Calculated properties

formula & space group & method & result \\
\hline
monoclinic Mn$_2$K$_3$O$_8$ & C2/m, no. 12 & r2SCAN+U & site moments (Mn) 0.49 μB \\
rhombohedral Ni$_2$Co$_7$Sc$_3$ & R$\bar{3}$m, no. 166 & r2SCAN & site moments (Ni) 0.46 μB \\
orthorhombic KGdCO$_3$F$_2$ & Fddd, no. 70 & r2SCAN & site moments (Gd) 6.86 μB \\
rhombohedral EuAl$_2$O$_7$B$_2$ & R32, no. 155 & r2SCAN & site moments (Eu) 6.79 μB \\